Calculated properties

Q: What does SevenNet-0 (machine-learned potential) give for LaYIn₂O₆ (space group Pmn2₁)?
A: The S-wave velocity of the polycrystalline material is 2.832 km/s and the Debye temperature from elastic constants is 392.8 K.

Task: estimate the PET-MAD-S 1.6 (machine-learned potential) result for Mg₂LiCuV₂O₈ (space group Amm2).
Answer: S-wave velocity of the polycrystalline material 3.888 km/s and Debye temperature from elastic constants 582.8 K

Q: What does GGA-PBEsol give for BaSr₄O₅ (space group C2/m)?
A: The S-wave velocity of the polycrystalline material is 3.164 km/s and the Debye temperature from elastic constants is 401.6 K.

Q: What does GGA-PBEsol give for Sn₃Ge₂SiN₈ (space group R3m)?
A: The S-wave velocity of the polycrystalline material is 4.525 km/s and the Debye temperature from elastic constants is 666.3 K.

Task: estimate the GGA-PBEsol result for LaCo2GeP (space group I4mm).
Answer: S-wave velocity of the polycrystalline material 3.047 km/s and Debye temperature from elastic constants 402.5 K

Q: What does GGA-PBEsol give for MgCdZnO₃ (space group Imm2)?
A: The S-wave velocity of the polycrystalline material is 2.408 km/s and the Debye temperature from elastic constants is 343.3 K.

Task: estimate the GGA-PBEsol result for Fr2Na3Br2Cl3 (space group Cm).
Answer: S-wave velocity of the polycrystalline material 1.411 km/s and Debye temperature from elastic constants 147.6 K

Task: estimate the MACE-MPA-0 (machine-learned potential) result for TiVPd8 (space group P4/m).
Answer: S-wave velocity of the polycrystalline material 2.338 km/s and Debye temperature from elastic constants 316.5 K

Task: estimate the GGA-PBEsol result for NaTlCaS₂ (space group C2/m).
Answer: S-wave velocity of the polycrystalline material 1.386 km/s and Debye temperature from elastic constants 159.7 K

Task: estimate the GGA-PBEsol result for Ge₅Si₃C₆ (space group Cm).
Answer: S-wave velocity of the polycrystalline material 4.369 km/s and Debye temperature from elastic constants 619.0 K

Task: estimate the GGA-PBEsol result for Rb₂PbI₄ (space group C2/m).
Answer: S-wave velocity of the polycrystalline material 1.143 km/s and Debye temperature from elastic constants 107.6 K

Q: What does PET-OMAD-S (machine-learned potential) give for Sr₂Mg₃CdIn₂Sn₂ (space group C2)?
A: The S-wave velocity of the polycrystalline material is 2.084 km/s and the Debye temperature from elastic constants is 230.0 K.

Q: What does PET-MAD-S 1.6 (machine-learned potential) give for Cs₄CdHgBr₂ (space group Amm2)?
A: The S-wave velocity of the polycrystalline material is 1.106 km/s and the Debye temperature from elastic constants is 98.46 K.

Q: What does GGA-PBEsol give for In₂Al₃P₂As₃ (space group R3m)?
A: The S-wave velocity of the polycrystalline material is 2.930 km/s and the Debye temperature from elastic constants is 337.6 K.

Q: What does GGA-PBEsol give for CsGaSe2 (space group C2/c)?
A: The S-wave velocity of the polycrystalline material is 1.236 km/s and the Debye temperature from elastic constants is 127.5 K.

Task: estimate the GGA-PBEsol result for ScIn₂AlO₆ (space group C2/m).
Answer: S-wave velocity of the polycrystalline material 3.851 km/s and Debye temperature from elastic constants 575.0 K

Q: What does GGA-PBEsol give for Na3Ir3Se5S (space group Cm)?
A: The S-wave velocity of the polycrystalline material is 2.027 km/s and the Debye temperature from elastic constants is 248.7 K.

Q: What does GGA-PBEsol give for InAlP2 (space group Pmm2)?
A: The S-wave velocity of the polycrystalline material is 3.198 km/s and the Debye temperature from elastic constants is 374.6 K.

Task: estimate the GGA-PBEsol result for Cs₂Ca₂Br₅Cl (space group Amm2).
Answer: S-wave velocity of the polycrystalline material 1.714 km/s and Debye temperature from elastic constants 174.6 K

Task: estimate the GGA-PBEsol result for Ag2SnPbBr6 (space group Cm).
Answer: S-wave velocity of the polycrystalline material 0.848 km/s and Debye temperature from elastic constants 87.41 K

Task: estimate the MACE-MPA-0 (machine-learned potential) result for SrPb₄Se₄S (space group Immm).
Answer: S-wave velocity of the polycrystalline material 1.795 km/s and Debye temperature from elastic constants 192.0 K

Task: estimate the r²SCAN result for NbAu₄ (space group C2/m).
Answer: S-wave velocity of the polycrystalline material 1.196 km/s and Debye temperature from elastic constants 156.2 K

Q: What does PET-OMAD-S (machine-learned potential) give for Ag₂Zn₂In₂TeSe₅ (space group P1)?
A: The S-wave velocity of the polycrystalline material is 1.735 km/s and the Debye temperature from elastic constants is 194.8 K.

Q: What does r²SCAN give for W2IrRh (space group Cmmm)?
A: The S-wave velocity of the polycrystalline material is 3.156 km/s and the Debye temperature from elastic constants is 425.5 K.